Al(CH3)F2(ads) → Al(CH3)F(ads) + F(ads) on the Ru(0001) surface
functional: harmonic transition-state theory on rev-vdW-DF2
remark: this method missed its lab check on barriers
log10 of the forward rate constant in s⁻¹ (200 °C): 3.5
log10 of the forward rate constant in s⁻¹ (300 °C): 5.3
log10 of the forward rate constant in s⁻¹ (400 °C): 6.5
log10 of the backward rate constant in s⁻¹ (300 °C, per site at unit coverages): 10.8
log10 of the reaction probability per collision from the gas (300 °C): -0.2

surface reaction CH3CCHC(CH2)O(ads) + O(ads) → CH3CCHC(CH)O(ads) + OH(ads) on Mo(321)
functional: harmonic transition-state theory on RPBE//rev-vdW-DF2
log10 of the forward rate constant in s⁻¹ (200 °C, per site at unit coverages): -3.8
log10 of the forward rate constant in s⁻¹ (300 °C, per site at unit coverages): -0.9
log10 of the forward rate constant in s⁻¹ (400 °C, per site at unit coverages): 1.1
log10 of the backward rate constant in s⁻¹ (300 °C, per site at unit coverages): 3.5